First-principles data

Crystal  Space group  Case  Functional  Remark  Result
InB4N4P  R3m  neutral B vacancy (site 1 of 4), 40-atom cell, from the pure elements  WC  doubtful: it includes the strain energy of another functional's geometry  defect formation enthalpy ΔHf 2.14 eV
Sc2Zr2Se5S  No. 6  -  GGA-PBEsol  -  mean atomic volume 22.8 Å^3/atom
V4Au2CN  P-3m1  (10-10) surface, 10.1 Å film  HSE  -  theoretical E_gap 0.00 eV
(110)-oriented K2SCl6 surface  No. 12  11.1 Å thick  LDA (VWN)  -  theoretical E_gap 2.13 eV
CuPdAu7  P312  -  EAM (force field)  -  Voigt–Reuss–Hill shear modulus 33.04 GPa; polycrystalline Young's modulus (Hill) 93.03 GPa; maximum zone-centre vibrational frequency of the computational cell 151.7 cm⁻¹; ΔE_mix vs. P-31m Pd2Au7 and P-31m Cu2Au7 -0.792 meV atom⁻¹; isotropic Poisson ratio (VRH) 0.408; polycrystalline longitudinal elastic wave velocity vl 3.466 km/s
(101)-oriented BaMg2Bi2 surface  No. 139  8.8 Å thick  GGA-PBEsol  -  E_vac − E_VBM 4.26 eV
CrIr2Pd  R-3m  (11-20) surface, 4.0 Å film  HSE  doubtful: it includes the strain energy of another functional's geometry  surface formation energy 2.47 J m-2
Sr3InAlSi2  Imm2  (010) surface, 9.5 Å film  PET-OMAD-S (machine-learned potential)  -  surface formation energy 0.68 J m-2